First-principles data

| Compound | Space group | Theory | Calculated smallest direct gap [eV] |
|---|---|---|---|
| La2ScAlO6 | P4/mmm, #123 | r2SCAN+rVV10 | 3.420 |